DFT results

MgGePb2N4 (I-4) by LDA => lattice constant a 5.128 angstrom, c lattice constant 8.997 angstrom